DFT results

When the (11-20) surface of InAl3Sb4 (R3m) (8.8 Å film) is calculated with DFT (PBEsol), the EA is 4.14 eV.
When a CdSbP(100) slab (C2, #5) (6.6 Å thick film) is calculated with MS0, the EA is 4.35 eV.
We ran HSE06 hybrid DFT on a 2D sheet of ordered PtS1.5Se0.5 and found that its EA is 4.28 eV.
We ran DFT (PBEsol) on a SrZn2F6(11-20) slab (P-31m, #162) (10.6 Å thick film) and found that its EA is 3.42 eV.
When an In3AlAs2Sb2(11-20) slab (P3m1, #156) (8.8 Å thick film) is calculated with r2SCAN meta-GGA, the EA is 3.73 eV.
When a CuIn2PSe2(100) slab (I-4m2, #119) (4.1 Å thick film) is calculated with DFT-LDA, the EA is 4.57 eV.
We ran DFT-LDA on an ordered In0.5Al0.5S(110) slab (C2/m, #12) (15.2 Å thick film) and found that its EA is 4.69 eV.
We ran optB88-vdW on a LaSbO4(001) slab (C2/c, #15) (8.2 Å thick film) and found that its EA is 3.70 eV.
We ran r2SCAN meta-GGA on the (010) surface of Ba2ZnSn (P21/m) (14.4 Å film) and found that its EA is 2.48 eV.
When a BaAl2Ti2O8(10-11) slab (P-3, #147) (8.2 Å thick film) is calculated with HSEsol+SOC, the EA is 1.94 eV.
We ran MS-B86bl on the (110) surface of CsKSiH6 (F-43m) (5.7 Å film) and found that its EA is 1.29 eV.
When a 2D sheet of BiSbTe3 (P21/m, #11) (N = 2 layers) is calculated with DFT-LDA, the EA is 4.72 eV.
When a PdAs2O6(11-20) slab (P-31m, #162) (7.4 Å thick film) is calculated with DFT (PBEsol), the EA is 6.44 eV.
We ran BEEF-vdW on the (100) surface of Pd2Te2SeS (P21) (6.1 Å film) and found that its EA is 4.72 eV.
When the (010) surface of CuBiO2 (C2/m) (5.4 Å film) is calculated with HSE06 hybrid DFT, the EA is 3.02 eV.
We ran SOGGA on a BiAlO3(001) slab (Pcca, #54) (19.6 Å thick film) and found that its EA is 3.53 eV.
We ran HISS on an ordered Cd0.25Hg0.75Te(11-20) slab (R3m, #160) (6.9 Å thick film) and found that its EA is 3.83 eV.
When a Mg2CdZnSe4(100) slab (I-42m, #121) (8.9 Å thick film) is calculated with WC, the EA is 5.34 eV.
When the (11-20) surface of Eu2PI (R-3m) (4.3 Å film) is calculated with DFT (PBEsol), the EA is 2.40 eV.
When a Sn5HgSe6(010) slab (C2/m, #12) (12.5 Å thick film) is calculated with DFT-LDA, the EA is 4.17 eV.
When the (100) surface of MgAg2GeSe4 (I-4) (5.9 Å film) is calculated with DFT (PBEsol), the EA is 3.91 eV.
When an ordered In0.5Al0.5N(010) slab (Pna21, #33) (10.0 Å thick film) is calculated with HSE06 hybrid DFT, the EA is 3.72 eV.
We ran MGGAC on a 2D sheet of ordered In0.5Ga0.5Cl3 and found that its EA is 3.56 eV.
When a GaTaO4(001) slab (C2/m, #12) (19.1 Å thick film) is calculated with r²SCAN+rVV10, the EA is 3.05 eV.